MnPdRhFe (I-4m2, no. 119), pressurized to 6 GPa by LDA (VWN) -> net magnetization 0.00 μ_B/atom
Al4Pt2CoTa (P4/mmm, no. 123) by LDA -> net magnetization 0.05 μ_B/atom
V2Mo2SeTe7 (P3m1), on the lattice of W2Mo2SeTe7 by HSE -> net magnetization 0.17 μ_B/atom
Fe6CoNi5 (P2/m) by LDA -> net magnetization 1.62 μ_B/atom